Computed values

K6Co2O5 (space group P42/mnm, No. 136) / r²SCAN+U (remark: elastically unstable) / second-order elastic constant C11 55.2 GPa / second-order elastic constant C12 30.4 GPa / second-order elastic constant C13 28.9 GPa / second-order elastic constant C33 91.8 GPa / second-order elastic constant C44 -2.2 GPa / second-order elastic constant C66 24.2 GPa
AgCuF4 (space group P21/c) / DFT (r2SCAN) / second-order elastic constant C46 -4.2 GPa
LaAgZnAl2 (space group I-4m2, No. 119) / DFT (r2SCAN) / second-order elastic constant C11 140 GPa / second-order elastic constant C12 33.9 GPa / second-order elastic constant C13 59.7 GPa / second-order elastic constant C33 121 GPa / second-order elastic constant C44 45.8 GPa / second-order elastic constant C66 38.5 GPa
LaCoGa3 (space group I4mm, No. 107) / DFT (r2SCAN) / second-order elastic constant C11 154 GPa / second-order elastic constant C12 37.7 GPa / second-order elastic constant C13 63.9 GPa / second-order elastic constant C33 128 GPa / second-order elastic constant C44 55.4 GPa / second-order elastic constant C66 46.4 GPa